Computed values

formula; symmetry; functional; result
Rb2NaVO4; P21/m; DFT (r2SCAN); formation energy -2.38 eV per atom
LaTh2GaAs2; Imm2; DFT (r2SCAN); computed band gap 0.00 eV
TlOCl; Aem2; r²SCAN+rVV10; magnetic moment 0.00 μB per atom
Ba2SbBr; R-3m; r²SCAN+rVV10; "density 4.76 g/cm³; energy above competing phases 29 meV/atom; cohesive energy 3.98 eV/atom"